Relaxed structures from a DFT study of the gas-phase silylation RuF5 + Si2Cl6 → Ru(SiCl3)F4 + SiCl3F

They can include metastable forms and fragments. Learned potentials proposed many of the starting structures.

A free molecule (3 Cl, 4 F, 1 Ru and 1 Si atoms, quartet), relaxed in ωB97X-D3(BJ):
9
pbc="F F F"
Ru 0.718 0.948 0.375
Cl -0.865 -0.725 -2.335
Si -0.686 -0.905 -0.358
Cl 0.276 -2.566 0.181
Cl -2.423 -0.667 0.597
F -0.443 1.654 1.612
F 1.518 -0.043 1.704
F 1.926 0.279 -0.853
F -0.022 2.025 -0.923

The products' complex (6 Cl, 5 F, 1 Ru and 2 Si atoms, quartet), relaxed in ωB97X-D3(BJ):
14
pbc="F F F"
Ru 1.142 0.658 1.38
F -0.635 1.023 1.049
F 1.582 1.297 -0.286
F -0.71 -0.053 -1.727
F 0.699 0.122 3.089
F 2.928 0.378 1.74
Cl -3.392 0.466 -0.666
Si -1.91 0.958 -1.932
Cl -2.543 0.75 -3.836
Cl -1.272 2.835 -1.627
Si 1.042 -1.713 0.795
Cl -0.896 -2.181 0.79
Cl 1.918 -1.858 -0.989
Cl 2.049 -2.681 2.217

An intermediate (6 Cl, 5 F, 1 Ru and 2 Si atoms, quartet), relaxed in ωB97X-D3(BJ):
14
pbc="F F F"
Ru -0.079 0.608 0.894
F 0.863 1.037 -0.682
F -1.533 1.666 0.442
F 0.724 1.93 1.885
F -0.922 -0.204 2.299
F -1.074 -0.928 -0.368
Cl 3.814 1.69 0.319
Si 3.101 -0.107 -0.256
Cl 1.894 -0.841 1.345
Cl 4.627 -1.465 -0.297
Si -2.491 -0.835 -1.173
Cl -2.672 -2.637 -2.038
Cl -3.932 -0.522 0.166
Cl -2.321 0.608 -2.537

The reactants' complex (6 Cl, 5 F, 1 Ru and 2 Si atoms, quartet), relaxed in ωB97X-D3(BJ):
14
pbc="F F F"
Ru -1.821 0.581 -1.013
F -2.277 1.714 0.355
F -3.511 -0.111 -1.008
F -1.315 -0.675 -2.246
F -2.167 1.815 -2.272
F -0.042 1.089 -0.807
Cl -1.284 -1.105 0.728
Si 0.546 -0.437 1.595
Cl 0.773 -1.818 3.055
Cl 0.241 1.376 2.391
Si 2.317 -0.554 0.083
Cl 3.763 -1.613 1.036
Cl 1.747 -1.547 -1.573
Cl 3.031 1.284 -0.325
